First-principles data

Within scalar-relativistic MP2, the lanthanum–rhenium neutral-atom pair in isolation (lowest-energy electronic solution found, classical scattering integral over the repulsive part of the pair potential, energy as E$_{CM}$) (remark: not checked against measurements; less sure, as one determinant describes the pair poorly; far from CCSD(T), as second order isn't enough) is found to have a transport cross section at 300 eV of 3.69 Å².

the lutetium–lead neutral-atom pair in isolation (lowest-energy electronic solution found, classical scattering integral over the repulsive part of the pair potential, energy as E$_{CM}$) was studied in scalar-relativistic CCSD(T) (remark: not checked against measurements), where its transport cross section at 100 eV equals 5.93 Å² and its transport cross section at 300 eV equals 3.83 Å².

Within scalar-relativistic LDA, an isolated pair of neutral Hf and Tl atoms (lowest electronic state found, classical scattering by the repulsive part of the potential, by centre-of-mass energy) (remark: not checked against measurements) is found to have a transport cross section at 100 eV of 5.76 Å², a transport cross section at 300 eV of 3.76 Å², a transport cross section at 1000 eV of 2.23 Å² and a transport cross section at 3000 eV of 1.31 Å².